Computed values

clean α-Al2O3(0001), surface O atom (bonded to 3 Al, and to Co of the adsorbate; 0.1 Å below the adsorbate-free surface's top heavy atom) beside the adsorbed product of the step CCTBA → CO* + C11H10Co2O5* (CCTBA dissociates at its Co-C bond), surface coverage 0.73 nm⁻² by r2SCAN on r2SCAN+rVV10 geometries (remark: the product may have lower forms) => Bader charge on O in the ground state -1.58 e, Bader charge on core-ionised O, counting the hole's positive charge -0.93 e